Computed values

LaGaOSe2 (space group Aem2) / r²SCAN / calculated smallest direct gap 1.506 eV
ordered MoSSe0.5Te0.5 (space group Cm), under biaxial strain of +1% in the (100) plane / LDA / calculated smallest direct gap 1.135 eV
SnZrSe4 (space group I-4), fixed SnGeSe4 cell / LDA / calculated smallest direct gap 1.310 eV
CsAuSe3 (space group C2/c), sheared by +1.2% between the [001] and [010] axes / vdW-DF-cx / calculated smallest direct gap 1.063 eV